First-principles data

Si(110), with one H on each top Si atom versus amorphous HfO2 with 6.7 OH per nm², initial uptake of MoO2Cl2 with no inhibitor, precursor at 10 Pa; transition-state theory on optB88-vdW//r2SCAN+rVV10 (no better than guessing on published processes) (remark: r2SCAN+rVV10 missed its lab check on sticking probabilities; first steps on ideal surfaces, not a film's selectivity; one patch of a glass that a learned potential made; the limits are for a further step that takes 1 s or no time; this approach missed its lab check on selectivity; uptake on H-terminated Si(110) is rough); lower limit of log10 of the uptake rate on H-terminated Si(110) over that on HfO2 (250 °C): -10.6; lower limit of log10 of the uptake rate on H-terminated Si(110) over that on HfO2 (400 °C): -9.2; lower limit of log10 of the uptake rate on H-terminated Si(110) over that on HfO2 (550 °C): -8.2; upper limit of log10 of the uptake rate on H-terminated Si(110) over that on HfO2 (250 °C): -9; upper limit of log10 of the uptake rate on H-terminated Si(110) over that on HfO2 (400 °C): -8; upper limit of log10 of the uptake rate on H-terminated Si(110) over that on HfO2 (550 °C): -7.2